Calculated properties

At the optPBE-vdW level, hexagonal Y2TeSe(11-20) surface (space group P63/mmc) (10.2-Å-thick slab) (remark: doubtful: it includes the strain energy of another functional's geometry) shows a surface energy per unit area of 0.99 J/m2.
According to HISS, K2MnCl4Br2 (space group I4/mmm) has a reciprocal of the direction-averaged inverse hole effective mass of 1.047 m_0 and a largest on-site spin moment of 3.460 μB.
At the MACE-MPA-0 (machine-learned potential) level, rhombohedral Fe3Cr5Mn3Si5 (space group R3m) shows an incompressibility of 170 GPa.
At the GGA-PBEsol level, KLiBr2 (space group Cmcm) shows a mean atomic volume of 28.8 A^3/atom.